Calculations on orthorhombic O2PbSn (Pmn2_1) with rev-vdW-DF2 yield a V/N of 19.0 Å^3/atom.